w-AlN, nitrogen self-interstitial, total magnetic moment 0 μB for q = +3 and 1 μB for q = +2
functional: r²SCAN
remark: the carrier changes its orbital on the way; one charge would lose its carrier to a band; one vibration describes it poorly; from an extrapolated curve; such barriers missed their lab check, and real ones can be far lower
classical thermal barrier for hole capture from the 1D configuration-coordinate model, starting charge state +2: 0.94 eV

Ru in Fm-3m, relaxed [111] tensile loading at a fixed hydrostatic pressure of 8 GPa, with the pressurized crystal as the stress and strain reference
functional: r²SCAN
remark: past the first instability in r2SCAN
transverse strain perpendicular to the loading direction and to [1-10] at 20% tensile strain: -2.8 %
transverse strain perpendicular to the loading direction and to [1-10] at 22.5% tensile strain: -3.1 %
transverse strain perpendicular to the loading direction and to [1-10] at 25% tensile strain: -3.4 %

Ni(CH₂CHCH₂)₂* → Ni(CH₂CHCH₂)(CH₂CHCH)* + H* on δ-Ni₂Si(100) (b < a < c), Ni-terminated, 13.4 Si nm⁻² precoverage, supercell area of 1.05 nm²
functional: harmonic transition-state theory on optB88-vdW//rev-vdW-DF2
remark: the same calculation in rev-vdW-DF2 missed its lab check on clean surfaces' barriers; the surface itself rearranges; may be too fast, as any rise to the separated fragments isn't counted
base-10 logarithm of the forward reaction rate constant in s⁻¹ at 200 °C: 1.4
base-10 logarithm of the forward reaction rate constant in s⁻¹ at 300 °C: 3.5
base-10 logarithm of the forward reaction rate constant in s⁻¹ at 400 °C: 4.9
log10 of the probability of reaction per surface impingement from the gas at 300 °C: 0.0

amorphous Ta2O5, reaction Ta-O + CH3OH → Ta-OCH3 + H-O of one molecule with one Ta-O bond, lowest found in a search over such bonds
functional: rev-vdW-DF2 on r²SCAN+rVV10 geometries
remark: the same calculation in r2SCAN+rVV10 missed its lab check on reaction energies; a learned potential made the glass; the search is unsure in glasses with a metal; the attacked bond doesn't fully break
reaction energy ΔE referenced to the isolated molecule and the bare glass, negative if favorable: -0.39 eV

CHF₃ on fluorinated anatase TiO₂(101) (5.2 terminal and 5.2 bridging F per nm²), intact molecule, surface coverage 0.86 nm^-2
functional: r²SCAN+rVV10
slab deformation energy: 0.01 eV
deformation energy of the adsorbate: 0.00 eV
interaction energy of the deformed adsorbate and surface: -0.27 eV
ΔEc,nl on adsorption (nonlocal dispersion term): -0.15 eV
change in vibrational zero-point energy (ZPE) due to adsorption: 0.02 eV
highest harmonic wavenumber of the adsorbate: 3116 cm-1

the reaction CH3CH(CH3)OH* → CH3CH(CH2)OH* + H* on Ir(111) precovered with 2.9 CH2CHCH2 per nm², 1.03 nm² cell
functional: rev-vdW-DF2
remark: this method missed its lab check on clean surfaces' barriers; the layer rearranges into a higher form than its reference, and a lower one may exist; any barrier to entering the layer is left out
apparent activation energy relative to the gas-phase reactant: 0.27 eV

β-Si₃N₄, bismuth-for-silicon substitution, 1E20 defects/cm3 of charge -1, Bi shifted off its lattice site (interstitial-like, adjacent vacancy), no phonon scattering by carriers, direction-averaged
functional: PBEsol (partly with r²SCAN force constants) + T-matrix and Boltzmann transport
remark: the same calculation in r2SCAN missed its lab check on dopants that give free carriers; the defect's scattering is probably a little low; this method makes the pure crystal's conductivity far too high
1/κ_defective − 1/κ_pristine at 300 K: 17 m K/kW

amorphous In-Ga-Zn-O (In:Ga:Zn = 4:1:1), Ga atom (bonded to 6 O; to 5 O without the defect; 2.66 Å from the defect) at interstitial H (charge +1; as a hydroxyl; nearest metals Ga at 2.7 Å, In at 2.7 Å, In at 2.8 Å, In at 2.9 Å and In at 3.0 Å)
functional: LAK on r²SCAN geometries
remark: such values missed their lab check; a learned potential made the glass; includes a lasting rearrangement of the glass
⁷¹Ga quadrupolar coupling constant C_Q: 7.1 MHz

bare Ta(110), adsorbed product of the step TaCl5 → TaCl4* + Cl*, coverage 0.81 per nm²
functional: r²SCAN on r²SCAN+rVV10 geometries
remark: the product may have lower forms
work function Φ of the adsorbate/substrate system: 4.39 eV

Ge in Fd-3m, ordered Sn-for-Ge substitution (1 per 16 Ge sites), electrically neutral R3m cell of Ge₁₅Sn, tensile test along [111], fully relaxed apart from the imposed strain
functional: r²SCAN
tensile Cauchy stress σ at a strain of 1%: 1.42 GPa
tensile Cauchy stress σ at a strain of 2.5%: 3.44 GPa
tensile Cauchy stress σ at a strain of 5%: 6.31 GPa
tensile Cauchy stress σ at a strain of 7.5%: 8.84 GPa
tensile Cauchy stress σ at a strain of 10%: 10.9 GPa
tensile Cauchy stress σ at a strain of 12.5%: 12.5 GPa

h-BN monolayer, free-standing, with a 21.8° tilt grain boundary of 5- and 7-membered rings with like-atom N-N bonds, and one Pb atom
functional: r²SCAN+rVV10
remark: not checked against measurements
permeation barrier through the sheet from the upper side, relative to the adsorption site where the atom lands: 5.27 eV
Eb(bottom→top) through the sheet, referenced to the landing site: 5.27 eV

β-Ga₂O₃ in C2/m, calcium-for-gallium substitution adjacent to a silicon-for-gallium substitution, charge 0, at a 6-fold site of Ga and a 4-fold site of Ga, C1 symmetry, local vibrational mode: the highest of 4, mainly a stretch of O-Si
functional: r²SCAN
remark: its lab check passed, but had no case like this
Δω_harm (²⁸Si→³⁰Si at defect Si): -10.8 cm-1
change in harmonic vibrational frequency on ¹⁸O labelling of one ¹⁶O lying 1.61 Å from the Si of the defect: -33.8 cm-1

initially bare Cu(110), then modified (added S: 16.7 per nm²), recoil ejection of S from the surface, kick along the outward normal to the S atom, which has 4 S-Cu bonds to the surface and is outermost, 0.72 nm² cell at 0 K
functional: r²SCAN
mean length of its S-Cu bonds to the surface before the kick: 2.27 Å
QTAIM charge of the kicked S atom prior to the kick: -0.67 e
pre-recoil average Bader net charge of the copper atoms bonded to it: 0.51 e

amorphous Si₂N₂O network, reaction Si-N + CH3OH → Si-OCH3 + H-N of one molecule with one Si-N bond, one site selected as typical, initial bond length 1.75 Å, attacked Si linked to 1 O and 3 N, leaving-group N to 3 Si at 87° and 134° to the bond being broken
functional: rev-vdW-DF2 on r²SCAN+rVV10 geometries
remark: not checked against measurements; a learned potential made the glass; other bonds change too
initial-state energy (molecule next to the bond) referenced to the free gas and the bare glass: -0.51 eV

Al₂O₃ (amorphous) between the (110) faces of two tungsten electrodes, model's 6 W atoms bonded to ten W and two Al in the electrode in a stack
functional: PBEsol on r²SCAN geometries
remark: atoms' shifts narrowly missed their lab check; one small model of the interface; the stack has a lower, rebuilt form
mean initial-state W 4f binding energy shift relative to the electrode-interior average: -0.29 eV
lowest W 4f binding energy shift in the initial-state approximation, relative to the average binding energy in the electrode interior: -0.55 eV
upper end of the range of initial-state W 4f XPS shifts relative to the mean line within the electrode: 0.04 eV

gaseous SiH2(SiMe3), name: dihydrido(trimethylsilyl)silicon
functional: G0W0@ωB97X-D3(BJ)//ωB97X-D3(BJ)
remark: not checked against measurements
IE of occupied level 7, numbered from the top with degenerate levels merged: 14.0 eV
IE of occupied level 8, numbered from the top with degenerate levels merged: 14.5 eV
IE of occupied level 9, numbered from the top with degenerate levels merged: 15.4 eV
IE of occupied level 10, numbered from the top with degenerate levels merged: 17.0 eV
IE of occupied level 11, numbered from the top with degenerate levels merged: 17.5 eV
IE of occupied level 12, numbered from the top with degenerate levels merged: 22.2 eV